First-principles data

ordered Cs$_{0.5}$K$_{1.5}$AuSb (#6), on the lattice of CsK3Au2As2 by r²SCAN+D3(BJ)-ATM (remark: doubtful) -> mean high-frequency relative permittivity 7.253, long-wavelength index of refraction (isotropic average) 2.693